First-principles data

According to r2SCAN+rVV10, As1 Ba1 Rh1 Sr1 (space group Amm2) has a N(EF) of 0.094 per eV per atom. At the r2SCAN level, Mg3 Rh3 Zr1 (space group Cmmm) shows an interband part of Im ε(ω) at a photon energy of 0.5 eV of 60, an interband part of Im ε(ω) at a photon energy of 0.75 eV of 39, an interband part of Im ε(ω) at a photon energy of 1 eV of 24, an interband part of Im ε(ω) at a photon energy of 1.25 eV of 21, an interband part of Im ε(ω) at a photon energy of 1.5 eV of 20 and an interband part of Im ε(ω) at a photon energy of 2 eV of 17. At the r2SCAN+U level, Cu3 O6 Se1 (space group Cmcm) shows an average partial charge on copper by Bader partitioning of 1.23 e, an average partial charge on selenium by Bader partitioning of 2.96 e and an average partial charge on oxygen by Bader partitioning of -1.11 e. At the r2SCAN+rVV10 level, Am1 Au1 Cs1 Se3 (space group Cmcm) shows a formation energy from the elements of -1.20 eV/atom. At the r2SCAN level, La2 Sn9 Sr1 (space group P4/mmm) shows a real part of the dielectric constant at a wavelength of 633 nm of -22 and an imaginary permittivity ε″ at 633 nm of 21. At the r2SCAN+rVV10 level, Al1 Nb4 Se4 Te4 (space group F-43m) shows a width of the fully spin-polarized energy window below the VBM of 0.17 eV and an onset of opposite-spin states above the bottom of the conduction band of 0.12 eV. At the r2SCAN level, Y2HfN3 (space group I4/mmm) shows an interband part of Im ε(ω) at a photon energy of 0.5 eV of 0.69, an interband part of Im ε(ω) at a photon energy of 0.75 eV of 0.53, an interband part of Im ε(ω) at a photon energy of 1 eV of 0.92, an interband part of Im ε(ω) at a photon energy of 1.25 eV of 1.0, an interband part of Im ε(ω) at a photon energy of 1.5 eV of 0.79 and an interband part of Im ε(ω) at a photon energy of 2 eV of 0.30. According to r2SCAN, Ru1 Sc3 Zn2 (space group Cmmm) has an average imaginary part of the interband relative permittivity (800–2500 nm) of 24. At the r2SCAN level, V4ZnSnC2 (space group P-6m2) shows a plasma frequency of 2.25 eV, an rms band velocity at the Fermi level of 2.49 ×10⁵ m/s, an interconnect figure of merit ρλ of 26.6 ×10⁻¹⁶ Ω m², a lowest plasma frequency ωp of 0.89 eV, a plasma frequency along the direction where it is highest of 2.68 eV and a best-axis ρλ of 19.1 ×10⁻¹⁶ Ω m². At the r2SCAN shifted to the HSE06 gap level, CsNaAc2O4 (space group Cmcm) shows a n (E ∥ a, λ = 589 nm) of 1.91, a refractive index for 589 nm light polarised parallel to the b-axis of 1.92 and an index of refraction for c-polarized light (589 nm) of 1.90. According to r2SCAN, CuIn3 (space group Pnma) has a Cu 3d orbital occupancy per atom of 9.7, a centre of gravity of the occupied Cu 3d states with respect to the Fermi energy of -3.50 eV, an In 5s orbital occupancy per atom of 1.3, a centre of gravity of the occupied In 5s states with respect to the Fermi energy of -4.97 eV, an In 5p orbital occupancy per atom of 1.9 and a centre of gravity of the occupied In 5p states with respect to the Fermi energy of -3.70 eV. At the HSE06 level, Fe1 O9 Sr3 Ta2 (space group C2/m) shows a largest unsigned sphere-projected magnetic moment among iron sites of 3.47 Bohr magnetons. According to r2SCAN shifted to the HSE06 gap, Li2CdGeO4 (space group Pmn21) has a n (E ∥ a, λ = 589 nm) of 1.81, a refractive index for 589 nm light polarised parallel to the b-axis of 1.80 and an index of refraction for c-polarized light (589 nm) of 1.82. According to r2SCAN+rVV10, UICl2 (space group Cmcm) has an energy above the convex hull of 14 meV atom⁻¹, an atomisation energy per atom of 4.49 eV/atom, a volumetric mass density of 6.46 g/cm3 and a formation energy E_f calculated with spin–orbit coupling (SOC) of -1.926 eV/atom. At the HSE06 level, TlTaCl6 (space group C2/c) shows a calculated bandgap of 3.79 eV. At the r2SCAN+rVV10 level, As4 Mg3 Rb2 Si1 (space group C222) shows a single-crystal elastic constant C44 of 10.5 GPa, a single-crystal elastic constant C55 of 29.8 GPa and a single-crystal elastic constant C66 of 12.2 GPa. At the r2SCAN level, B2 Be2 Ca1 F1 Na1 O6 (space group Cc) shows a single-crystal elastic constant C46 of 2.9 GPa. According to r2SCAN shifted to the HSE06 gap, Ga1 Lu5 S9 (space group P-1) has a refractive index n at 27° from [010] (λ = 589 nm) of 2.47, a refractive index (589 nm, 22° from c) of 2.49 and an index of refraction at 589 nm along a principal axis tilted 24° from a of 2.51. According to r2SCAN, LiAgS (space group Cmme) has an average electron effective mass of 0.49 m₀. At the r2SCAN level, Cu1 Lu3 O6 (space group P-1) shows an atomic volume of 12.2 A^3/atom. At the r2SCAN level, Co3 Ga8 Pt2 (space group Cmmm) shows a (ρλ)_max (worst transport axis) of 24.8 ×10⁻¹⁶ Ω m² and a spin polarization of the current of 3 %. At the r2SCAN level, ordered Hf2BiSb0.5P0.5 (space group P-3m1) shows a (ρλ)_max (worst transport axis) of 51.4 ×10⁻¹⁶ Ω m². According to r2SCAN+rVV10, As1 Se6 Y3 (space group Cmc21) has an average partial charge on yttrium by Bader partitioning of 1.96 e, an average partial charge on arsenic by Bader partitioning of 0.63 e and an average partial charge on selenium by Bader partitioning of -1.09 e. At the r2SCAN shifted to the HSE06 gap level, Ta2Pd3Se8 (space group Pbam) shows a long-wavelength index of refraction of 3.54, an ε∞ of 12.5, a n(589 nm) of 3.97, a long-wavelength birefringence of 0.170, a Δn at 589 nm of 0.851 and a direct absorption onset at α = 1 μm⁻¹ of 1.31 eV. At the r2SCAN level, O1 Sn1 Zr3 (space group Cmcm) shows an interband part of Im ε(ω) at a photon energy of 0.5 eV of 63, an interband part of Im ε(ω) at a photon energy of 0.75 eV of 39, an interband part of Im ε(ω) at a photon energy of 1 eV of 31, an interband part of Im ε(ω) at a photon energy of 1.25 eV of 26, an interband part of Im ε(ω) at a photon energy of 1.5 eV of 22 and an interband part of Im ε(ω) at a photon energy of 2 eV of 19. According to HSE06, Ge1 Mn2 Na2 S6 (space group C2/m) has a calculated minimum direct band gap of 1.83 eV. According to r2SCAN, (NH4)3Al2(PO4)3 (space group C2/c) has a mh* along a of 7.7 m₀ and a b-axis hole mass mh,b of 13 m₀. At the r2SCAN level, Ba3Ag2Ga9 (space group Immm) shows a formation energy from the elements of -0.37 eV/atom. At the r2SCAN level, In4 Mn1 Pt15 (space group P4/mmm) shows a NN Mn–Pt separation of 2.76 angstrom, a shortest Pt–Pt bond length of 2.76 angstrom and a NN Pt–In separation of 2.83 angstrom. According to r2SCAN, As2 Co2 Y1 (space group P4/nmm) has an average partial charge on yttrium by Bader partitioning of 1.74 e, an average partial charge on cobalt by Bader partitioning of -0.18 e and an average partial charge on arsenic by Bader partitioning of -0.69 e. According to r2SCAN, Cu1 La2 Si1 (space group Amm2) has a μ_0M_s of 0.099 T and a P(EF) of 31 %. According to r2SCAN, Eu2 P3 Zn2 (space group C2/m) has a single-crystal elastic constant C44 of 55.5 GPa, a single-crystal elastic constant C55 of 47.1 GPa, a single-crystal elastic constant C66 of 43.0 GPa, a single-crystal elastic constant C15 of -10.2 GPa, a single-crystal elastic constant C25 of 3.3 GPa and a single-crystal elastic constant C35 of -4.0 GPa.